Calculated properties

## BaYCu2Ge2 in P-3m1
r²SCAN results
heat of formation: -0.61 eV per atom

## LiVSiO4 in Cmcm
r²SCAN+U results
heat of formation: -2.77 eV per atom

## Cs2Mn2V2O9 in R-3m
r²SCAN+U results
heat of formation: -2.23 eV per atom

## CuCr2O7 in P21
r²SCAN+U results
heat of formation: -1.42 eV per atom

## BeBO3 in P2/c
GGA-PBE results
heat of formation: -1.96 eV per atom

## VO2 in Pnma
r²SCAN results
heat of formation: -2.55 eV per atom
experiment: VO2 (II): formation enthalpy -721 kJ/mol (298 K)

## Na2NiO3 in C2/m
GGA-PBE results
heat of formation: -1.16 eV per atom

## GaSiCl3 in P2/m
r²SCAN+rVV10 results
heat of formation: -1.04 eV per atom

## MnTcO3 in P-1
r²SCAN+U results
heat of formation: -1.86 eV per atom

## LiNiCoF6 in Cmmm
r²SCAN+U results
heat of formation: -2.44 eV per atom

## K2Ag2F5 in Pmn21
r²SCAN results
heat of formation: -1.99 eV per atom

## InAlF4 in P3221
GGA-PBE results
heat of formation: -2.86 eV per atom